Simulation summary

5-layer stack of MoS2 in AbA BcB CaC AbA CaC stacking, site letters run upward through the stack, cations lowercase and anions uppercase
functional: r2SCAN+rVV10
lattice constant (fixed at the monolayer value): 3.171 Å
electrostatic potential step Δφ across the slab (vacuum above minus below): -112.8 mV
2D electric polarization along the upward surface normal: -0.999 pC/m

bilayer of H-WSTe (S-W-Te from the bottom) on MoSe2 sliding from AbA BcB to AbA CaC stacking, anion positions in capital letters, lowest plane first, strained to remove the lattice mismatch
functional: rev-vdW-DF2
remark: not checked against measurements
in-plane lattice constant: 3.320 Å
change in the vacuum-to-vacuum electric potential difference, top minus bottom: 146.6 mV
magnitude of ΔP_2D/2 on switching (out-of-plane dipole per unit area): 0.649 pC/m

a 3-layer stack of GaS in AbbA BaaB AbbA stacking, sites lettered from the bottom, anions in capitals
functional: rev-vdW-DF2
remark: not checked against measurements
lattice constant (fixed at the monolayer value): 3.600 Å
areal binding energy per interlayer interface: 15.75 meV/Å^2
electrostatic potential step Δφ across the slab (vacuum above minus below): 0.0 mV
2D electric polarization along the upward surface normal: 0.000 pC/m

5-layer-thick MoSe2 nanosheet stacked as AbA BcB CaC AbA BcB, site letters run upward through the stack, cations lowercase and anions uppercase
functional: DFT (LDA)
remark: not checked against measurements
lattice constant (fixed at the monolayer value): 3.244 Å
electrostatic potential step Δφ across the slab (vacuum above minus below): -276.2 mV
2D electric polarization along the upward surface normal: -2.446 pC/m